Relaxed structures from a DFT study of interstitial O near the interface of Al2O3 on 4H-SiC(0001)

They can include metastable forms and reference structures, such as a clean host or a free molecule. Learned potentials proposed many of the starting structures, and made any amorphous part.

A periodic cell (Al50C75H4O82Si75, charge -1, net moment 1 μB), relaxed in r2SCAN:
286
Lattice="11.0974 0 0 -0.4268 11.0892 0 0.2194 0.2714 24.2736" pbc="T T T"
C 8.161 0.794 0.101
C 0.051 0.078 0.219
C 7.283 3.744 0.223
C 4.259 4.465 0.165
C 6.475 6.665 0.217
C 0.413 8.217 0.201
C 8.656 8.921 0.248
C 5.569 9.631 0.193
C 5.161 1.52 0.3
C 2.244 2.321 0.305
C 10.269 3.102 0.272
C 1.248 5.208 0.293
C 3.407 7.542 0.263
C 2.548 10.476 0.296
C 9.432 5.989 0.42
Si 6.475 0.269 0.789
Si 0.429 1.866 0.832
Si 8.582 2.521 0.795
Si 5.586 3.273 0.828
Si 4.738 6.192 0.759
Si 1.682 7.002 0.826
Si 6.878 8.399 0.793
Si 8.983 10.684 0.82
Si 7.713 5.442 0.896
Si 3.915 9.219 0.918
Si 0.863 9.878 0.904
Si 3.502 1.062 0.982
Si 2.633 4.05 0.96
Si 10.667 4.729 1.028
Si 9.896 7.696 0.973
C 6.454 0.301 2.719
C 0.488 1.794 2.74
C 8.574 2.517 2.733
C 5.58 3.27 2.744
C 4.721 6.231 2.701
C 1.734 6.958 2.747
C 6.893 8.44 2.716
C 9.018 10.672 2.73
C 3.464 1.054 2.827
C 2.597 4.02 2.815
C 7.716 5.471 2.787
C 9.864 7.707 2.833
C 3.875 9.206 2.785
C 0.89 9.922 2.782
C 10.705 4.748 2.87
Si 1.746 0.556 3.409
Si 9.857 1.304 3.377
Si 6.873 2.029 3.367
Si 3.897 2.788 3.426
Si 0.894 3.511 3.436
Si 8.983 4.233 3.425
Si 6.003 4.994 3.384
Si 3.032 5.754 3.399
Si 0.044 6.475 3.449
Si 8.146 7.201 3.404
Si 5.174 7.948 3.362
Si 2.171 8.684 3.402
Si 10.279 9.438 3.414
Si 7.306 10.166 3.364
Si 4.335 10.912 3.417
C 1.747 0.554 5.299
C 9.861 1.301 5.282
C 6.865 2.031 5.277
C 3.886 2.779 5.311
C 0.899 3.506 5.319
C 8.994 4.245 5.313
C 6.006 4.996 5.285
C 3.03 5.739 5.297
C 0.046 6.472 5.327
C 8.146 7.208 5.298
C 5.166 7.946 5.271
C 2.175 8.682 5.296
C 10.282 9.437 5.3
C 7.3 10.164 5.27
C 4.316 10.906 5.301
Si 6.449 0.305 5.915
Si 3.456 1.048 5.924
Si 0.468 1.782 5.931
Si 8.567 2.523 5.924
Si 5.598 3.271 5.922
Si 2.606 4.011 5.935
Si 10.709 4.741 5.939
Si 7.715 5.484 5.926
Si 4.737 6.227 5.924
Si 1.752 6.961 5.942
Si 9.854 7.708 5.927
Si 6.868 8.442 5.916
Si 3.887 9.176 5.921
Si 0.895 9.916 5.926
Si 9.001 10.666 5.915
C 6.439 0.3 7.798
C 3.456 1.047 7.804
C 0.472 1.779 7.814
C 8.562 2.523 7.814
C 5.6 3.273 7.809
C 2.607 4.006 7.821
C 10.71 4.738 7.822
C 7.724 5.487 7.808
C 4.738 6.224 7.814
C 1.752 6.951 7.825
C 9.856 7.708 7.802
C 6.863 8.44 7.803
C 3.882 9.176 7.812
C 0.9 9.906 7.807
C 8.999 10.663 7.798
Si 8.134 0.792 8.441
Si 5.168 1.544 8.429
Si 2.183 2.279 8.449
Si 10.274 3.005 8.438
Si 9.43 5.988 8.447
Si 8.57 8.936 8.439
Si 2.602 10.413 8.448
Si 10.715 11.135 8.434
Si 7.299 3.779 8.469
Si 4.318 4.497 8.454
Si 1.321 5.226 8.467
Si 6.449 6.713 8.459
Si 3.457 7.452 8.459
Si 0.466 8.178 8.45
Si 5.589 9.667 8.46
C 8.113 0.784 10.331
C 5.165 1.553 10.296
C 10.262 2.989 10.315
C 9.445 6.002 10.316
C 6.454 6.709 10.342
C 0.474 8.163 10.339
C 8.566 8.941 10.313
C 2.602 10.419 10.344
C 10.721 11.119 10.316
C 2.19 2.281 10.356
C 7.303 3.796 10.39
C 4.316 4.489 10.352
C 1.318 5.207 10.373
C 3.448 7.446 10.353
C 5.58 9.661 10.363
Si 0.466 1.764 10.904
Si 8.546 2.504 10.908
Si 8.99 10.658 10.915
Si 6.399 0.302 10.98
Si 3.478 1.055 10.953
Si 5.599 3.26 10.967
Si 2.613 4.002 10.97
Si 10.676 4.728 10.951
Si 7.772 5.547 11.044
Si 4.754 6.223 10.957
Si 1.744 6.925 10.978
Si 9.85 7.724 10.963
Si 6.868 8.429 11.002
Si 3.873 9.169 10.962
Si 0.902 9.881 10.95
H 0.49 1.725 12.378
H 4.727 6.201 12.448
O 10.552 4.659 12.531
O 9.067 10.735 12.546
O 6.188 0.376 12.61
O 3.607 1.118 12.618
O 8.435 2.426 12.563
O 5.559 3.154 12.634
O 2.748 4.003 12.648
O 1.831 6.884 12.636
O 9.748 7.899 12.611
O 6.912 8.304 12.598
O 3.771 9.257 12.606
O 0.894 9.684 12.587
O 7.978 5.728 12.667
Al 4.273 10.829 13.513
Al 3.887 2.799 13.638
Al 8.109 7.44 13.57
Al 6.886 2.328 13.744
Al 9.355 4.099 13.695
Al 2.016 8.484 13.692
Al 10.19 9.43 13.703
Al 9.568 1.043 13.764
Al 2.56 5.404 13.97
O 10.327 2.619 14.156
O 10.525 11.138 14.376
O 7.956 1.009 14.6
O 7.725 3.756 14.573
O 8.715 8.906 14.62
O 2.733 10.156 14.579
O 5.057 1.822 14.652
O 2.898 7.064 14.742
O 2.09 1.757 14.771
O 3.893 4.33 14.78
O 0.482 8.745 14.758
Al 1.143 11.103 14.844
O 1.24 4.574 14.959
Al 0.718 2.828 15.064
O 9.746 5.234 15.063
O 5.231 10.308 15.063
O 7.611 6.824 15.237
Al 7.893 5.127 15.734
Al 6.668 11.146 15.766
Al 0.121 5.515 15.996
Al 3.891 9.565 16.04
Al 8.163 8.372 16.234
Al 4.719 1.44 16.342
Al 4.412 4.396 16.474
Al 2.833 7.145 16.518
O 11.042 2.39 16.646
O 0.97 6.911 16.61
Al 0.405 8.647 16.601
O 0.637 10.694 16.569
O 6.226 4.373 16.69
O 4.55 7.957 16.849
O 2.345 8.883 16.806
O 6.407 1.388 16.852
O 7.372 9.992 16.891
O 3.569 11.075 16.966
O 9.73 8.474 17.133
O 4.038 2.807 17.257
O 8.842 5.015 17.32
O 3.212 5.515 17.314
Al 0.324 0.952 17.594
Al 6.924 2.948 17.63
O 0.326 4.732 17.644
O 7.311 7.414 17.732
Al 10.065 3.549 17.761
Al 2.014 10.482 17.791
O 8.595 2.531 17.944
O 1.972 1.116 18.237
Al 5.646 7.768 18.235
Al 8.636 6.408 18.396
Al 1.824 5.178 18.512
O 0.615 9.084 18.593
O 9.781 11.206 18.594
Al 7.134 10.275 18.675
Al 3.249 2.184 18.767
O 5.557 9.472 18.928
Al 9.939 8.978 18.959
Al 9.154 1.422 19.34
O 10.597 2.624 19.267
O 6.317 3.478 19.254
O 2.777 10.009 19.274
O 2.275 3.572 19.371
O 9.875 7.163 19.391
O 7.43 0.77 19.472
O 4.639 1.246 19.541
O 5.38 6.446 19.54
O 1.771 6.592 19.632
O 8.214 9.25 19.573
Al 4.348 10.528 19.726
O 8.173 5.457 19.805
Al 1.86 8.491 19.795
Al 6.497 5.09 19.986
Al 0.83 2.978 20.358
Al 5.906 2.213 20.464
O 3.44 8.227 20.639
O 1.503 0.943 20.756
O 0.352 4.69 20.833
Al 9.574 6.174 20.929
O 10.188 9.544 20.942
Al 4.431 6.934 21.049
O 9.558 1.014 21.138
Al 10.658 11.229 21.215
O 4.773 3.152 21.403
Al 1.454 5.977 21.388
Al 8.482 9.111 21.371
O 1.388 9.133 21.491
O 4.516 10.382 21.498
O 3.35 5.621 21.658
O 8.356 7.34 21.697
O 7.271 2.323 21.768
O 6.516 5.189 21.814
O -0.056 6.966 21.806
O 5.761 7.875 21.869
Al 3.016 9.441 22.043
O 7.252 10.302 21.96
O 0.636 2.643 22.102
O 9.244 4.652 22.097
Al 8.241 0.897 22.326
Al 1.896 1.327 22.455
Al 7.655 3.941 22.522
Al 3.974 4.143 22.536
Al 6.943 6.785 22.549
Al -0.017 8.615 22.485
Al 5.728 9.582 22.496
Al 10.879 4.057 22.642
O 0.05 11.335 23.024
O 3.561 8.162 23.149
O 9.336 9.184 23.121
O 2.623 10.966 23.107
O 2.893 2.687 23.152
O 1.218 5.189 23.161
H 5.282 1.783 23.481
H 9.721 6.282 23.607

A periodic cell (Al50C75H4O82Si75, charge +2), relaxed in r2SCAN:
286
Lattice="11.0974 0 0 -0.4268 11.0892 0 0.2194 0.2714 24.2736" pbc="T T T"
C 8.081 0.835 0.131
C 10.251 3.174 0.242
C 7.26 3.763 0.214
C 4.244 4.423 0.173
C 6.477 6.671 0.213
C 0.448 8.082 0.162
C 8.727 8.969 0.233
C 5.592 9.628 0.172
C 2.635 10.448 0.222
O 10.71 0.567 0.343
C 5.114 1.526 0.304
C 2.146 2.286 0.34
C 3.429 7.497 0.262
C 1.277 5.202 0.402
C 9.417 6.013 0.42
Si 6.404 0.277 0.815
Si 8.537 2.567 0.815
Si 4.727 6.182 0.766
Si 6.881 8.409 0.808
Si 1.02 9.685 0.837
Si 5.565 3.271 0.852
Si 7.699 5.461 0.91
Si 1.721 6.953 0.878
Si 3.948 9.18 0.889
Si 8.778 10.729 0.92
Si 3.449 1.052 0.97
Si 0.394 2.073 0.95
Si 2.615 4.033 1.011
Si 9.913 7.705 0.986
Si 10.664 4.808 1.077
C 6.43 0.306 2.726
C 8.561 2.54 2.731
C 4.715 6.226 2.7
C 6.885 8.447 2.716
C 0.877 9.935 2.699
C 3.441 1.06 2.808
C 0.452 1.832 2.774
C 5.571 3.274 2.751
C 2.592 4.022 2.849
C 7.706 5.481 2.789
C 1.735 6.969 2.776
C 9.86 7.717 2.831
C 3.868 9.209 2.76
C 8.98 10.688 2.75
C 10.688 4.764 2.897
Si 1.73 0.568 3.394
Si 9.824 1.331 3.412
Si 6.854 2.039 3.38
Si 3.887 2.791 3.443
Si 5.994 5.001 3.398
Si 3.032 5.76 3.425
Si 8.138 7.21 3.416
Si 5.161 7.947 3.365
Si 2.17 8.692 3.405
Si 10.27 9.445 3.4
Si 7.265 10.168 3.399
Si 4.311 10.914 3.417
Si 0.887 3.544 3.486
Si 8.966 4.254 3.451
Si 0.041 6.495 3.476
C 1.733 0.562 5.28
C 9.846 1.313 5.293
C 6.86 2.039 5.278
C 3.88 2.783 5.317
C 0.891 3.522 5.344
C 8.985 4.257 5.326
C 6.001 5.005 5.29
C 3.026 5.75 5.31
C 0.039 6.486 5.341
C 8.14 7.221 5.301
C 5.157 7.957 5.268
C 2.165 8.702 5.29
C 10.28 9.453 5.284
C 7.288 10.172 5.282
C 4.304 10.915 5.295
Si 6.437 0.316 5.924
Si 3.447 1.055 5.927
Si 0.461 1.792 5.941
Si 8.556 2.535 5.94
Si 5.592 3.28 5.931
Si 7.708 5.497 5.939
Si 4.734 6.238 5.936
Si 9.848 7.723 5.936
Si 6.858 8.449 5.93
Si 3.88 9.189 5.927
Si 0.888 9.93 5.93
Si 8.994 10.674 5.925
Si 2.605 4.021 5.952
Si 10.698 4.757 5.961
Si 1.747 6.976 5.953
C 6.434 0.31 7.802
C 3.45 1.056 7.804
C 0.47 1.788 7.816
C 8.561 2.532 7.819
C 5.601 3.284 7.811
C 2.606 4.017 7.829
C 10.707 4.752 7.833
C 7.723 5.503 7.815
C 4.738 6.239 7.819
C 1.75 6.967 7.831
C 9.853 7.723 7.808
C 6.859 8.451 7.812
C 3.878 9.188 7.817
C 0.897 9.919 7.809
C 8.997 10.672 7.803
Si 8.132 0.802 8.446
Si 5.164 1.554 8.43
Si 10.275 3.016 8.443
Si 8.566 8.946 8.45
Si 10.714 11.146 8.441
Si 2.181 2.289 8.452
Si 7.303 3.792 8.468
Si 4.319 4.511 8.452
Si 1.32 5.239 8.47
Si 9.429 6.002 8.458
Si 6.447 6.725 8.47
Si 3.456 7.465 8.465
Si 0.464 8.194 8.459
Si 5.585 9.678 8.469
Si 2.599 10.426 8.455
C 8.118 0.794 10.338
C 5.168 1.565 10.298
C 10.27 3 10.318
C 4.323 4.503 10.344
C 9.45 6.014 10.329
C 8.566 8.95 10.325
C 10.722 11.13 10.323
C 2.191 2.292 10.359
C 7.32 3.809 10.383
C 1.322 5.219 10.373
C 6.456 6.72 10.353
C 3.449 7.459 10.36
C 0.476 8.18 10.352
C 5.58 9.675 10.376
C 2.602 10.436 10.357
Si 0.469 1.775 10.911
Si 8.559 2.514 10.902
Si 5.618 3.279 10.928
Si 8.995 10.666 10.918
Si 6.404 0.317 10.981
Si 3.48 1.076 10.96
Si 2.619 4.014 10.952
Si 10.683 4.737 10.955
Si 7.776 5.558 11.049
Si 4.755 6.235 10.96
Si 1.744 6.935 10.974
Si 9.852 7.735 10.972
Si 6.867 8.439 11.013
Si 3.872 9.182 10.965
Si 0.903 9.899 10.963
H 0.491 1.73 12.388
O 10.573 4.653 12.539
H 4.718 6.205 12.452
O 6.202 0.406 12.621
O 3.624 1.165 12.637
O 8.468 2.439 12.567
O 5.615 3.192 12.601
O 2.778 4.017 12.632
O 1.828 6.886 12.638
O 9.751 7.906 12.628
O 6.909 8.314 12.613
O 3.756 9.28 12.619
O 0.896 9.707 12.613
O 9.088 10.737 12.554
O 7.982 5.729 12.678
Al 4.029 2.899 13.549
Al 4.268 10.862 13.497
Al 8.104 7.431 13.564
Al 6.912 2.309 13.718
Al 9.368 4.072 13.678
Al 2.051 8.5 13.664
Al 10.163 9.437 13.698
Al 9.58 1.04 13.769
Al 2.565 5.415 13.924
O 10.337 2.608 14.195
O 10.466 11.107 14.456
O 7.975 1.015 14.608
O 5.114 1.887 14.623
O 7.731 3.74 14.575
O 8.706 8.899 14.635
O 2.752 10.138 14.624
O 3.945 4.376 14.727
O 2.907 7.082 14.717
O 0.516 8.814 14.797
O 2.024 1.619 14.95
Al 1.086 10.987 14.877
O 1.281 4.528 14.961
Al 0.726 2.773 15.098
O 9.755 5.223 15.062
O 5.212 10.405 15.116
O 7.618 6.815 15.256
Al 7.915 5.112 15.692
Al 6.709 11.16 15.777
Al 0.15 5.491 15.945
Al 3.884 9.58 16.041
Al 8.167 8.361 16.231
Al 4.742 1.377 16.255
Al 4.449 4.396 16.408
Al 2.869 7.151 16.47
O 1.006 6.88 16.606
Al 0.408 8.607 16.624
O 10.98 2.361 16.715
O 6.234 4.378 16.742
O 0.595 10.637 16.678
O 4.568 7.972 16.806
O 6.406 1.365 16.885
O 2.359 8.871 16.882
O 7.426 10.031 16.929
O 3.56 11.072 17.037
O 4.077 2.781 17.148
O 9.727 8.437 17.153
O 8.813 4.958 17.306
O 3.263 5.529 17.262
Al 0.356 0.94 17.601
Al 6.876 2.934 17.645
O 0.322 4.718 17.608
O 7.301 7.419 17.742
Al 10.024 3.569 17.754
Al 2.018 10.46 17.821
O 8.546 2.529 18.046
Al 5.628 7.743 18.202
O 1.957 1.124 18.337
Al 1.86 5.188 18.376
Al 8.553 6.326 18.355
Al 3.324 2.174 18.614
O 0.584 8.931 18.627
Al 7.113 10.292 18.692
O 5.552 9.453 18.896
O 10.476 0.331 18.998
Al 9.934 8.776 18.979
O 2.359 3.589 19.208
O 6.157 3.401 19.329
O 10.516 2.853 19.378
O 9.802 7.033 19.372
O 2.637 10.036 19.396
O 4.607 1.159 19.497
Al 9.143 1.577 19.486
O 5.355 6.409 19.501
O 7.409 0.79 19.584
O 8.262 9.308 19.559
O 1.715 6.428 19.683
Al 4.292 10.428 19.666
O 8.077 5.398 19.784
Al 1.838 8.353 19.78
Al 6.414 5.044 19.947
Al 0.982 2.913 20.132
Al 5.942 1.998 20.43
O 3.486 8.156 20.502
Al 9.39 6.176 20.911
O 10.235 9.485 20.911
Al 10.667 11.256 20.856
O 1.485 1.372 20.984
Al 4.446 6.876 21.032
O 9.619 1.126 21.272
O 0.712 4.202 21.255
Al 1.513 5.827 21.431
Al 8.505 9.134 21.377
O 4.531 10.325 21.433
O 1.423 8.875 21.493
O 4.407 2.576 21.582
O 3.417 5.491 21.61
O 10.963 6.747 21.73
O 8.273 7.35 21.667
O 7.192 2.31 21.793
O 6.396 5.115 21.794
O 5.742 7.864 21.838
Al 2.996 1.445 22.045
O 9.21 4.646 22.028
Al 3.05 9.298 21.983
O 7.279 10.319 21.96
Al 8.237 0.909 22.381
Al -0.021 8.45 22.443
Al 7.615 3.931 22.525
Al 5.754 9.573 22.48
Al 3.924 4.072 22.605
Al 6.879 6.761 22.556
Al 10.826 4.284 22.749
O 0.088 10.949 22.771
O 2.751 10.953 22.987
O 3.554 8.055 23.112
O 9.347 9.114 23.105
O 2.569 2.784 23.157
O 1.237 5.281 23.253
H 5.329 1.786 23.483
H 9.694 6.319 23.606
C 0.194 11.013 23.984

A periodic cell (Al50C75H4O82Si75, charge +1, net moment 1 μB), relaxed in r2SCAN:
286
Lattice="11.0974 0 0 -0.4268 11.0892 0 0.2194 0.2714 24.2736" pbc="T T T"
C 8.147 0.748 0.145
C 7.304 3.702 0.211
C 4.253 4.399 0.169
C 6.472 6.615 0.223
C 0.418 8.146 0.2
C 5.563 9.582 0.199
C 0.067 0.029 0.304
C 5.155 1.468 0.301
C 1.26 5.169 0.342
C 3.407 7.465 0.279
C 8.667 8.879 0.256
C 2.566 10.397 0.346
C 2.203 2.264 0.356
C 10.267 2.937 0.393
C 9.438 5.925 0.412
Si 6.459 0.214 0.81
Si 5.585 3.224 0.822
Si 4.727 6.138 0.763
Si 6.875 8.356 0.791
Si 8.977 10.638 0.848
Si 8.518 2.444 0.888
Si 7.708 5.399 0.905
Si 1.687 6.951 0.862
Si 3.915 9.143 0.929
Si 0.864 9.805 0.924
Si 3.5 1.01 0.995
Si 0.464 1.751 0.99
Si 2.624 4 0.977
Si 10.686 4.691 1.045
Si 9.897 7.647 0.98
C 6.444 0.253 2.736
C 5.58 3.223 2.745
C 4.718 6.181 2.707
C 6.892 8.396 2.717
C 3.455 1.009 2.838
C 0.487 1.741 2.839
C 8.558 2.47 2.786
C 2.593 3.974 2.832
C 7.713 5.426 2.793
C 1.728 6.913 2.773
C 9.861 7.657 2.838
C 3.873 9.151 2.796
C 0.889 9.869 2.801
C 9.015 10.629 2.753
C 10.694 4.684 2.878
Si 9.843 1.252 3.428
Si 6.853 1.98 3.398
Si 3.895 2.744 3.438
Si 8.971 4.191 3.449
Si 5.999 4.948 3.391
Si 3.031 5.708 3.414
Si 8.142 7.158 3.412
Si 5.174 7.898 3.371
Si 2.171 8.633 3.425
Si 10.276 9.389 3.432
Si 7.299 10.119 3.38
Si 4.329 10.859 3.429
Si 1.753 0.495 3.454
Si 0.898 3.469 3.476
Si 0.039 6.427 3.462
C 1.747 0.508 5.33
C 9.852 1.26 5.316
C 6.856 1.989 5.297
C 3.883 2.738 5.321
C 0.895 3.471 5.346
C 8.99 4.207 5.331
C 6.003 4.955 5.292
C 3.028 5.699 5.309
C 0.039 6.429 5.337
C 8.142 7.17 5.304
C 5.164 7.906 5.279
C 2.172 8.641 5.313
C 10.279 9.396 5.315
C 7.296 10.124 5.283
C 4.31 10.864 5.312
Si 6.442 0.264 5.931
Si 3.456 1.009 5.943
Si 8.558 2.486 5.946
Si 5.591 3.234 5.936
Si 7.709 5.449 5.937
Si 4.735 6.19 5.934
Si 9.848 7.67 5.939
Si 6.864 8.403 5.929
Si 3.883 9.136 5.934
Si 0.892 9.873 5.949
Si 8.995 10.624 5.937
Si 0.465 1.744 5.955
Si 2.605 3.974 5.951
Si 10.701 4.704 5.96
Si 1.747 6.922 5.954
C 6.436 0.263 7.811
C 3.456 1.014 7.82
C 0.471 1.746 7.832
C 8.559 2.49 7.829
C 5.598 3.241 7.819
C 2.606 3.972 7.832
C 10.706 4.705 7.837
C 7.722 5.457 7.816
C 4.737 6.192 7.822
C 1.749 6.917 7.834
C 9.853 7.676 7.813
C 6.862 8.406 7.816
C 3.879 9.142 7.824
C 0.898 9.871 7.826
C 8.996 10.628 7.816
Si 5.166 1.513 8.442
Si 8.128 0.761 8.457
Si 2.182 2.248 8.464
Si 10.271 2.975 8.455
Si 7.296 3.751 8.476
Si 4.314 4.468 8.461
Si 1.319 5.196 8.474
Si 9.425 5.96 8.459
Si 6.445 6.682 8.472
Si 3.453 7.42 8.47
Si 0.462 8.147 8.465
Si 8.565 8.905 8.456
Si 5.583 9.633 8.474
Si 2.6 10.383 8.465
Si 10.712 11.105 8.451
C 8.11 0.759 10.346
C 5.168 1.527 10.306
C 10.262 2.964 10.331
C 4.315 4.464 10.35
C 9.445 5.981 10.324
C 8.564 8.917 10.33
C 10.72 11.094 10.328
C 2.189 2.255 10.367
C 7.306 3.776 10.386
C 1.32 5.182 10.37
C 6.454 6.68 10.355
C 3.447 7.417 10.364
C 0.474 8.137 10.352
C 5.574 9.629 10.373
C 2.602 10.396 10.361
Si 0.468 1.738 10.92
Si 8.545 2.482 10.916
Si 8.992 10.636 10.931
Si 6.398 0.268 10.994
Si 3.481 1.036 10.97
Si 5.606 3.24 10.955
Si 2.613 3.978 10.969
Si 10.684 4.706 10.954
Si 4.754 6.192 10.969
Si 1.744 6.894 10.985
Si 9.852 7.699 10.981
Si 6.867 8.4 11.014
Si 3.869 9.137 10.979
Si 0.901 9.856 10.961
Si 7.78 5.519 11.056
H 0.496 1.697 12.393
O 10.581 4.672 12.534
H 4.722 6.169 12.459
O 6.172 0.316 12.615
O 3.618 1.12 12.637
O 8.427 2.435 12.568
O 5.578 3.172 12.617
O 2.746 4 12.641
O 1.83 6.855 12.644
O 9.749 7.892 12.627
O 6.903 8.276 12.609
O 3.741 9.235 12.627
O 0.883 9.665 12.599
O 9.078 10.739 12.558
O 8.007 5.697 12.679
Al 4.252 10.816 13.497
Al 3.93 2.857 13.612
Al 8.124 7.449 13.574
Al 9.35 4.142 13.677
Al 2.009 8.496 13.693
Al 10.195 9.454 13.707
Al 9.574 1.07 13.76
Al 6.894 2.383 13.769
Al 2.559 5.449 13.934
O 10.327 2.652 14.141
O 10.535 11.164 14.385
O 7.963 1.045 14.598
O 5.118 1.927 14.64
O 7.739 3.788 14.588
O 8.704 8.948 14.608
O 2.717 10.187 14.599
O 3.921 4.402 14.728
O 2.888 7.119 14.729
O 2.098 1.797 14.798
O 0.471 8.75 14.781
Al 1.146 11.16 14.863
Al 0.721 2.872 15.037
O 1.258 4.614 14.95
O 9.755 5.273 15.048
O 5.175 10.43 15.119
O 7.62 6.856 15.238
Al 7.908 5.165 15.729
Al 6.679 11.199 15.765
Al 0.131 5.553 15.97
Al 3.841 9.645 16.073
Al 8.141 8.433 16.211
Al 4.745 1.433 16.277
Al 4.451 4.44 16.407
Al 2.856 7.202 16.49
O 11.023 2.434 16.623
O 0.992 6.927 16.646
Al 0.396 8.656 16.604
O 0.644 10.772 16.596
O 6.25 4.425 16.697
O 4.537 8.039 16.826
O 2.322 8.928 16.849
O 6.41 1.413 16.869
O 7.371 10.053 16.893
O 3.494 11.16 17.018
O 9.712 8.515 17.124
O 4.076 2.83 17.155
O 8.873 5.096 17.311
O 3.266 5.573 17.251
Al 0.285 1.005 17.576
Al 6.89 2.985 17.637
O 0.335 4.752 17.623
Al 10.044 3.606 17.718
O 7.287 7.512 17.697
Al 1.953 10.505 17.855
O 8.569 2.611 17.975
Al 5.625 7.83 18.209
Al 8.646 6.54 18.314
O 1.888 1.17 18.407
Al 1.874 5.225 18.381
Al 3.329 2.191 18.629
O 0.589 9.143 18.599
O 9.738 11.24 18.565
Al 7.087 10.352 18.666
Al 9.895 9.148 18.93
O 5.521 9.529 18.91
O 10.605 2.653 19.219
O 2.388 3.618 19.183
Al 9.132 1.476 19.343
O 6.267 3.525 19.27
O 9.826 7.316 19.379
O 2.719 10.05 19.354
O 7.394 0.848 19.492
O 4.639 1.269 19.514
O 5.352 6.504 19.505
O 1.718 6.538 19.611
O 8.184 9.368 19.59
O 8.104 5.627 19.726
Al 4.317 10.561 19.727
Al 1.805 8.481 19.793
Al 6.47 5.159 19.931
Al 1.009 2.879 20.056
Al 5.924 2.217 20.464
O 3.375 8.155 20.619
Al 9.378 6.392 20.856
O 1.321 1.363 21.012
O 0.706 4.337 20.998
Al 4.445 6.928 21.046
O 10.194 9.667 20.959
O 9.54 1.111 21.158
Al 1.582 5.901 21.337
Al 11.021 0.246 21.389
Al 8.476 9.249 21.379
O 4.742 2.998 21.502
O 1.359 9.105 21.512
O 4.487 10.336 21.484
O 3.403 5.56 21.619
O 11.016 6.829 21.72
O 8.281 7.494 21.72
O 7.295 2.397 21.76
O 6.482 5.23 21.773
O 9.169 4.874 21.942
O 5.722 7.913 21.874
Al 3.029 9.317 22.039
O 7.242 10.401 21.985
Al 8.239 0.996 22.385
Al 10.812 4.46 22.442
Al 7.662 4.001 22.495
Al -0.021 8.514 22.492
Al 5.74 9.625 22.498
Al 2.114 1.15 22.581
Al 3.97 4.093 22.551
Al 6.897 6.823 22.557
O 0.536 0.402 23.102
O 2.647 2.727 23.131
O 3.497 8.03 23.145
O 9.382 9.226 23.125
O 2.693 10.858 23.118
O 10.503 2.959 23.221
O 1.209 5.237 23.183
H 5.29 1.736 23.479
H 9.676 6.272 23.599
